First-principles data

Within PBEsol, Cu substituting for Ni (site 3 of 4) in Fe3CoNi4 (R3m) (6.25% Cu) is found to have an electronic DOS in a window of about ±0.4 eV centered on the Fermi energy of 1.337 states/eV per atom, a spin polarization ratio near the Fermi energy of -20.18 %, a total magnetic moment per cell of 39.3 μ_B and a largest single-site spin moment (m_max) of 2.446 μ_B.
Within r2SCAN, Mn_Rh in NbRh (P4/mmm) (1 in every 16 substituted) is found to have an electronic DOS in a window of about ±0.4 eV centered on the Fermi energy of 0.810 states/eV per atom, a spin polarization ratio near the Fermi energy of -1.69 % and a largest single-site spin moment (m_max) of 3.785 μ_B.
Ag_Zn (next to 1 Al, 8 Au and 5 Zn) in Au₅Zn₄Al (P4/mmm) (1 in every 16 substituted) was studied in MS-B86bl, where its electronic DOS in a window of about ±0.4 eV centered on the Fermi energy equals 0.228 states/eV per atom.
W₃ReSe₈ (Imm2) was studied in HSE06, where its electronic DOS in a window of about ±0.4 eV centered on the Fermi energy equals 0.168 states/eV per atom.
Pb_In in LaCuIn (P31m) (1 in every 9 substituted) was studied in PBEsol, where its electronic DOS in a window of about ±0.4 eV centered on the Fermi energy equals 0.643 states/eV per atom.
Within r2SCAN, Zr₄Fe₃RuCo₁₆ (P4̄3m) is found to have an electronic DOS in a window of about ±0.4 eV centered on the Fermi energy of 0.950 states/eV per atom, a spin polarization ratio near the Fermi energy of -58.65 %, a largest single-site spin moment (m_max) of 3.111 μ_B and an enthalpy of mixing ΔH_mix from the F4̄3m end members ZrFeCo₄ and ZrRuCo₄ of -1.557 meV per atom.
Pt substituting for Sb in rhombohedral Sb (R-3m) (1 in 32) was studied in BEEF-vdW, where its electronic DOS in a window of about ±0.4 eV centered on the Fermi energy equals 0.326 states/eV per atom.
Within HSE06, V_Mg⁰ (next to 6 Ga, 2 In and 4 Mg) in Mg₆InGa₅ (C2/m) (24-atom simulation cell) is found to have an electronic DOS in a window of about ±0.4 eV centered on the Fermi energy of 0.332 states/eV per atom.
Within BEEF-vdW, La_Al⁰ in La₂AlSi₂ (P4/mbm) (30-atom simulation cell) is found to have an electronic DOS in a window of about ±0.4 eV centered on the Fermi energy of 0.523 states/eV per atom.
Sb_Sn in Pd₆SnBi₂ (Cm) (1 in every 4 substituted) was studied in HSE03, where its electronic DOS in a window of about ±0.4 eV centered on the Fermi energy equals 0.300 states/eV per atom.
Vac_N⁰ (next to 5 Ti and 1 V) in Ti₅VC₃N₃ (Pm) (24-atom simulation cell) was studied in PBEsol, where its electronic DOS in a window of about ±0.4 eV centered on the Fermi energy equals 0.358 states/eV per atom.
Within optB86b-vdW, NbW₂S₃Se₃ (P3m1) is found to have an electronic DOS in a window of about ±0.4 eV centered on the Fermi energy of 0.265 states/eV per atom.
Si_C in Cr₂₃C₆ (Fm3̄m) (1 in every 6 substituted) was studied in LDA, where its electronic DOS in a window of about ±0.4 eV centered on the Fermi energy equals 0.923 states/eV per atom.
Within HSE06, V_Ge⁰ (site 2 of 7) in Ge₇Si₄C (Cm) (36-atom simulation cell) is found to have an electronic DOS in a window of about ±0.4 eV centered on the Fermi energy of 0.100 states/eV per atom.
Ni_Hf⁰ in HfNi₄Al₃ (R3̄m) (32-atom simulation cell) was studied in PBEsol, where its electronic DOS in a window of about ±0.4 eV centered on the Fermi energy equals 0.539 states/eV per atom.
Within rMS-RPBEl, a neutral V vacancy (site 3 of 4) in V15Al (Pm-3m) (32-atom cell) is found to have an electronic DOS in a window of about ±0.4 eV centered on the Fermi energy of 1.370 states/eV per atom.
Ru₂PtGa₄ (I4/mmm) was studied in r2SCAN, where its electronic DOS in a window of about ±0.4 eV centered on the Fermi energy equals 0.378 states/eV per atom.
Within LDA, Zn_Mg (site 2 of 3) in Ba₂Mg₄InGa₃ (P4̄m2) (1 in every 16 substituted) is found to have an electronic DOS in a window of about ±0.4 eV centered on the Fermi energy of 0.619 states/eV per atom.
Within r2SCAN+rVV10, V_Te⁰ in SnSTe (Imma) (36-atom simulation cell) is found to have an electronic DOS in a window of about ±0.4 eV centered on the Fermi energy of 0.224 states/eV per atom.
Y₄Sb₃S (Cmmm) was studied in r2SCAN, where its electronic DOS in a window of about ±0.4 eV centered on the Fermi energy equals 0.261 states/eV per atom.
A neutral Ge vacancy in Mn2Ni3Ge (R-3m) (24-atom cell) was studied in HSEsol, where its electronic DOS in a window of about ±0.4 eV centered on the Fermi energy equals 0.305 states/eV per atom, its spin polarization ratio near the Fermi energy equals -21.77 %, its total magnetic moment per cell equals 41.01 μ_B and its largest single-site spin moment (m_max) equals 4.266 μ_B.
Within HSE06, Mg substituting for Al (next to 8 Al and 4 Ti) in TiAl2 (I41/amd) (1 in 16) is found to have an electronic DOS in a window of about ±0.4 eV centered on the Fermi energy of 0.326 states/eV per atom.
Within HSE06, V_Co⁰ in Co₂Al₃ (I4/mmm) (25-atom simulation cell) is found to have an electronic DOS in a window of about ±0.4 eV centered on the Fermi energy of 0.236 states/eV per atom, a spin polarization ratio near the Fermi energy of 7.41 %, a total magnetic moment per cell of 5.725 μ_B and a largest single-site spin moment (m_max) of 1.092 μ_B.
Within HISS, La2MnPt3As4 (P-4m2) (remark: not the ground state) is found to have an electronic DOS in a window of about ±0.4 eV centered on the Fermi energy of 0.214 states/eV per atom, a spin polarization ratio near the Fermi energy of 8.19 % and a largest single-site spin moment (m_max) of 4.396 μ_B.